DFT results

Tm2BeO4 (space group Pnma, #62) by derived from the study of a defect (r2SCAN, against HSE06's band edges), and from the study of self-trapping (r2SCAN, with the carrier's self-interaction removed) -> hole-to-proton replacement energy -1.43 eV
TiSi5O12 (space group P2, #3) by derived from the study of a defect (r2SCAN, against HSE06's band edges), and from the study of self-trapping (r2SCAN, with the carrier's self-interaction removed) -> hole-to-proton replacement energy -1.58 eV
rubidium metatitanate (Rb2TiO3) (space group Cmce, #64) by derived from the study of a defect (r2SCAN, against HSE06's band edges), and from the study of self-trapping (r2SCAN, with the carrier's self-interaction removed) -> hole-to-proton replacement energy -1.30 eV
La3TaO7 (space group Pnma, #62) by derived from the study of a defect (r2SCAN, against HSE06's band edges), and from the study of self-trapping (r2SCAN, with the carrier's self-interaction removed) -> hole-to-proton replacement energy -1.39 eV
Ba3V2O8 (space group R-3m) by derived from the study of a defect (r2SCAN, against HSE06's band edges), and from the study of self-trapping (r2SCAN, with the carrier's self-interaction removed) -> hole-to-proton replacement energy -1.69 eV
LiGaZrSn2Ta2O13 (space group C2221), interstitial H by derived from the study of a defect (r2SCAN, against HSE06's band edges), and from the study of self-trapping (r2SCAN, with the carrier's self-interaction removed) -> hole-to-proton replacement energy -1.65 eV
βII-trilithium vanadate by derived from the study of a defect (r2SCAN, against HSE06's band edges), and from the study of self-trapping (r2SCAN, with the carrier's self-interaction removed) -> hole-to-proton replacement energy -1.40 eV
Ac3AlO6 (space group Cmc2_1, #36) by derived from the study of a defect (r2SCAN, against HSE06's band edges), and from the study of self-trapping (r2SCAN, with the carrier's self-interaction removed) -> hole-to-proton replacement energy -1.60 eV
Zn2TiO4 (space group Imma) by derived from the study of a defect (r2SCAN, against HSE06's band edges), and from the study of self-trapping (r2SCAN, with the carrier's self-interaction removed) -> hole-to-proton replacement energy -0.86 eV
lanthanum orthovanadate (LaVO4) (space group P2_1/c, #14) by derived from the study of a defect (r2SCAN, against HSE06's band edges), and from the study of self-trapping (r2SCAN, with the carrier's self-interaction removed) -> hole-to-proton replacement energy -1.87 eV
Ga2Ge2O7 (space group C2/c, #15) by derived from the study of a defect (r2SCAN, against HSE06's band edges), and from the study of self-trapping (r2SCAN, with the carrier's self-interaction removed) -> hole-to-proton replacement energy -1.79 eV